Calculated properties

## HfS2 (P-3m1) with 4.17% of the Hf sites occupied by Re (6.2×10²⁰ cm⁻³), bulk layered compound, periodic impurities in the neutral charge state, lattice vectors from r2SCAN+rVV10 before doping, SOC off
LAK on r2SCAN+rVV10 geometries results
remark: not checked against measurements
mean energy of the lowest Re d resonance in the minority spin channel of the conduction band relative to the VBM: 1.75 eV
E_min(Re d, minority spin, CB) − E_VBM: 1.65 eV
top of the lowest Re d level for minority spin inside the conduction band, VBM-referenced: 1.83 eV
occupation of the lowest minority-spin Re d level in the conduction band: 0.0 %
share on Re of the lowest minority-spin Re d level in the conduction band: 37 %